Calculated properties

compound; space group; system; method; result
Ag3Al5S9; P21; -; r2SCAN+rVV10; "shear modulus 20 GPa; Young's modulus 54 GPa"
orthorhombic ZrZn2K2S5; Cmcm; -; r²SCAN; "density 3.24 g/cm³; energy above competing phases 12 meV/atom; cohesive energy 3.93 eV/atom"
tetragonal In2SrGeN4; I-42m; -; HSE; "calculated least direct gap 1.29 eV; calculated band gap with spin-orbit coupling 1.29 eV"
tetragonal GaZn2CuNi2(111) slab; P4/mmm; spin-restricted; r²SCAN; work function 4.58 eV